r²SCAN gives Co2Sc3 [C2/m] a plasma frequency of 1.66 eV, a rms Fermi velocity of 1.87 ×10⁵ m/s, a resistivity times mean free path of 35.0 ×10⁻¹⁶ Ω m², a lowest plasma frequency of 1.34 eV, a highest plasma frequency of 1.95 eV and a resistivity times mean free path along best axis of 25.7 ×10⁻¹⁶ Ω m². r²SCAN predicts that Co4MgSc [F-43m] has a plasma frequency of 4.56 eV, a rms Fermi velocity of 3.21 ×10⁵ m/s, a resistivity times mean free path of 9.06 ×10⁻¹⁶ Ω m² and a spin polarisation of current of 31 %. r²SCAN predicts that BiAu4Ba [F-43m] has a plasma frequency of 3.62 eV, a rms Fermi velocity of 6.36 ×10⁵ m/s and a resistivity times mean free path of 24.4 ×10⁻¹⁶ Ω m². r²SCAN gives AlCrRh2 [Fm-3m] a plasma frequency of 2.22 eV, a rms Fermi velocity of 1.64 ×10⁵ m/s and a resistivity times mean free path of 18.2 ×10⁻¹⁶ Ω m².